Simulation summary

MgPd2Cd2 (I4/mmm) | DFT (r2SCAN) | volume 17 Å³/atom
strontium metasilicate (Pm-3m) | hybrid DFT (HSE06) | computed band gap 4.8 eV